DFT results

short-circuited CoSi2(001)/Hf0.5Zr0.5O2(001)/CoSi2(001) capacitor with a ferroelectric Pca2_1 film and Si-terminated electrodes, 8 cation planes thick, ordered alloy, fluorite-type CoSi2 strained to fit the film, abrupt single-domain model, polarization counted from cubic fluorite, with 1/2 H added for each outermost cation at its top interface by PBEsol on r²SCAN+rVV10 geometries (remark: not checked against measurements; the electrode is strained by up to 5.1%) => ΔΦ_Bn (mean of top and bottom interfaces, up minus down polarization) -0.19 eV, ΔE (P_up state minus P_down state) 0.50 J/m²
wurtzite Al0.67Sc0.33N(0001) film sandwiched between two Pt(111) electrodes under short-circuit boundary conditions, 8 cation planes thick, ordered alloy with zigzag chains of the rarer cation, fcc Pt strained to fit the film, abrupt single-domain model, with Ru in place of the metal of the electrode's first plane at its top interface by r²SCAN+rVV10 (remark: not checked against measurements; an electrode reconstructed) => ΔΦ_Bn (mean of top and bottom interfaces, up minus down polarization) -0.10 eV, ΔE (P_up state minus P_down state) 1.39 J/m², top-electrode voltage at which both polarization states are equally stable (to first order) -0.64 V
orthorhombic (Pca2_1) Hf0.5Zr0.5O2(001) ferroelectric capacitor with Ti-terminated TiN(111) electrodes at zero bias, 8 cation planes thick, ordered alloy, rock-salt TiN strained to fit the film, abrupt single-domain model, polarization counted from cubic fluorite, with Zr in place of all the outermost cations at its top interface by PBEsol on r²SCAN+rVV10 geometries (remark: not checked against measurements; electrons in the film probably pin an interface's barrier) => ΔΦ_Bn (mean of top and bottom interfaces, up minus down polarization) -0.06 eV
Ru(0001)/w-Al0.67Sc0.33N(0001)/Ru(0001) junction in short circuit, 8 cation planes thick, ordered alloy with zigzag chains of the rarer cation, hcp Ru strained to fit the film, abrupt single-domain model, with 1 N added for each outermost cation at its top interface by RPBE on r²SCAN+rVV10 geometries (remark: not checked against measurements) => ΔΦ_Bn (mean of top and bottom interfaces, up minus down polarization) -0.25 eV, ΔE (P_up state minus P_down state) -2.38 J/m²
wurtzite Al0.67Sc0.33N(0001) film sandwiched between two Mo(110) electrodes under short-circuit boundary conditions, 8 cation planes thick, ordered alloy with zigzag chains of the rarer cation, bcc Mo strained to fit the film, abrupt single-domain model, with 1/3 H added for each outermost cation at its top interface by LDA on r²SCAN+rVV10 geometries (remark: not checked against measurements) => ΔΦ_Bn (mean of top and bottom interfaces, up minus down polarization) 0.00 eV, ΔE (P_up state minus P_down state) -0.35 J/m²
short-circuited TiN(111)/Al0.67Sc0.33N(0001)/TiN(111) capacitor with a wurtzite film and Ti-terminated electrodes, 8 cation planes thick, ordered alloy with zigzag chains of the rarer cation, rock-salt TiN strained to fit the film, abrupt single-domain model, with Nb in place of the metal of the electrode's first plane at its top interface by PBEsol on r²SCAN+rVV10 geometries (remark: not checked against measurements; the electrode is strained by up to 5.6%) => ΔΦ_Bn (mean of top and bottom interfaces, up minus down polarization) -0.06 eV, ΔE (P_up state minus P_down state) -0.26 J/m²
zero-bias MIM junction of FE Hf0.5Zr0.5O2(111) (Pca2_1) with Ru(0001) on both sides, 6 cation planes thick, ordered alloy, hcp Ru strained to fit the film, abrupt single-domain model, polarization counted from cubic fluorite, with Mg in place of all the outermost cations and 1 O removed for each outermost cation at its top interface by PBEsol on r²SCAN+rVV10 geometries (remark: not checked against measurements) => ΔΦ_Bn (mean of top and bottom interfaces, up minus down polarization) -0.39 eV, ΔE (P_up state minus P_down state) 0.02 J/m²
a shorted capacitor of polar (Pca21) Hf0.5Zr0.5O2 (001) between W(110) electrodes, 8 cation planes thick, ordered alloy, bcc W strained to fit the film, abrupt single-domain model, polarization counted from cubic fluorite, with V in place of all the outermost cations and 1/2 O added for each outermost cation at its top interface by r²SCAN+rVV10 (remark: not checked against measurements; sensitive to spin) => ΔΦ_Bn (mean of top and bottom interfaces, up minus down polarization) 0.05 eV
metal-ferroelectric-metal stack of (001)-oriented P4mm BaTiO3 and Pt(001) electrodes at zero bias, 17-cation-plane film, BaO-ended, fcc Pt epitaxially strained to the film, abrupt interfaces, one polar domain, outermost cation layer at the top interface 100 % Pb by PBEsol on r²SCAN+rVV10 geometries (remark: not checked against measurements) => ΔΦ_Bn (mean of top and bottom interfaces, up minus down polarization) -0.34 eV, ΔE (P_up state minus P_down state) 0.34 J/m²